compound, space group, case, method, remark, surface energy [J/m²]
PdNi₂Sn₄(001) surface, "C2/m, #12", film thickness 15.2 Å, r²SCAN+rVV10, -, 1.28
Ba₂P(001) surface, "Fd3̄m, #227", film thickness 9.8 Å, PET-OMAD-S (machine-learned potential), -, 0.23
Sr4Ag, Fdd2, "(010) surface, 3.8 Å film", GGA-PBEsol, -, 0.55
Ta3Mo2Rh, P4/mmm, "(101) surface, 9.1 Å film", MACE-MPA-0 (machine-learned potential), -, 2.90
β-Sr₂GeN₂(110) surface, -, film thickness 7.3 Å, PET-OMAD-S (machine-learned potential), -, 0.79
Ta2SnO6, C2/m, "(110) surface, 14.1 Å film", r²SCAN, "doubtful: the cells may differ in a second way, such as a distortion that only some of them made, so their differences needn't come from the stated change", 0.52
Mg5Zn, P4/mmm, "(110) surface, 8.9 Å film", rev-vdW-DF2, doubtful: it includes the strain energy of another functional's geometry, 0.74
ordered Ba₀.₂₅Sr₀.₇₅S(110) surface, "P4/mmm, #123", film thickness 15.2 Å, GGA-PBEsol, -, 0.38